Computed values

Rb2Mg2H4ClF (space group I4/mmm) was studied in DFT (LDA) (remark: doubtful: it includes the strain energy of another functional's geometry), where its energy of mixing from RbMgH2F and RbMgH2Cl in the P4/mmm structure equals 21.34 meV/atom.